Simulation summary

Within r2SCAN+rVV10, tricarbonyl(trimethylenemethane)ruthenium adsorbed on a full inhibitor layer of 1-hexene (bound by BuCHCH2 → C6H11* + ½ H2; 2.7 per nm²) on bare Cu(111) (1.48 nm² cell) is found to have a shortest distance from the molecule's O to the surface's Cu of 3.33 Å, a height of the precursor Ru atom above the topmost heavy atom of the undisturbed layer of 0.9 Å and a total Bader charge of the adsorbed molecule of -0.03 e.